{"compound": "ZnBeTe2", "space_group": "I-42d", "method": "r2SCAN meta-GGA", "computed Kane energy at the minimum direct band gap [eV]": 0.00}
{"compound": "LaCoNiAs2", "space_group": "P4/nmm", "method": "r²SCAN, quasi-harmonic to first order", "α_V/3 at 300 K (r2SCAN) [ppm/°C]": 13.2, "mean linear CTE (300–1000 K, r2SCAN) [ppm/°C]": 13.8, "Grüneisen γ (300 K, r²SCAN)": 2.12, "isochoric temperature derivative of pressure at 300 K from r2SCAN [MPa/K]": 5.02}
{"compound": "Be2SnSiP4", "space_group": "I-4", "method": "phonons at Γ and the response to a field (r²SCAN)", "AMSET input static dielectric constant ε_0": 11.0, "effective polar phonon frequency in energy units [meV]": 47}
{"compound": "α'-Sr2SiO4", "space_group": "Pnma", "system": "(001) surface", "method": "r2SCAN meta-GGA", "ionization energy [eV]": 4.47}
{"compound": "monoclinic Pt3Si", "system": "(20-1)-oriented surface", "method": "r2SCAN meta-GGA", "surface energy per unit area [J/m^2]": 1.60}
{"compound": "AsHS2", "space_group": "Cc", "system": "(100) surface", "method": "r2SCAN meta-GGA", "surface energy per unit area [J/m^2]": 0.05}
{"compound": "Pb2CoWO6", "space_group": "C2/m", "method": "r²SCAN+U with the gap of HSE06, with independent particles", "k_film(248 nm)": 1.25, "n_film(248 nm)": 3.20}
{"compound": "hexagonal Hf6CoSb2", "space_group": "P-62m, no. 189", "method": "r2SCAN meta-GGA", "V/N [Å^3/atom]": 20.4}
{"compound": "CaMg(PO4)F", "space_group": "C2/c", "method": "r2SCAN meta-GGA", "formation energy from the elements [eV per atom]": -3.23}
{"compound": "cubic ordered Ba0.5Sr0.5Hf0.5Zr0.5O3", "space_group": "F-43m, no. 216", "method": "PBE0", "remark": "without LO-TO splitting", "highest phonon wavenumber at q = 0 (without LO–TO splitting) [cm^-1]": 845}
{"compound": "chalcopyrite MgSnP2", "method": "r²SCAN+rVV10", "largest principal value of the r2SCAN BTE lattice thermal conductivity tensor at 300 K [W/m·K]": 20.27, "Δκ_L/κ_L from natural to isotopically pure composition (r2SCAN+vdW, 300 K) [%]": 5.5}
{"compound": "Li2MnCrO4", "space_group": "C2/c", "method": "r2SCAN meta-GGA", "formation energy from the elements [eV per atom]": -2.30}